triclinic KLi<sub>4</sub>NbO<sub>5</sub> (P-1) was studied in r²SCAN, where its highest phonon frequency equals 818 cm-1, its mean phonon frequency equals 388 cm-1, its Debye temperature of the mean phonon frequency equals 744 K, its widest phonon gap equals 9 cm-1, its zero point energy equals 72.2 meV/atom and its isochoric specific heat at 298 K equals 0.843 J/(g K). CoNb4S8 (P63/mmc) was studied in r²SCAN, where its highest phonon frequency equals 415 cm-1, its mean phonon frequency equals 257 cm-1, its Debye temperature of the mean phonon frequency equals 493 K, its widest phonon gap equals 55 cm-1, its zero point energy equals 47.8 meV/atom and its isochoric specific heat at 298 K equals 0.411 J/(g K). monoclinic Sr<sub>6</sub>ScRu<sub>2</sub>O<sub>12</sub> (C2/m) was studied in r²SCAN (remark: may be too low, without LO-TO splitting), where its highest phonon frequency equals 811 cm-1. orthorhombic NbNiB<sub>2</sub> (Pnma) was studied in r²SCAN, where its highest phonon frequency equals 753 cm-1, its mean phonon frequency equals 404 cm-1, its Debye temperature of the mean phonon frequency equals 775 K, its widest phonon gap equals 105 cm-1, its zero point energy equals 75.2 meV/atom and its isochoric specific heat at 298 K equals 0.415 J/(g K).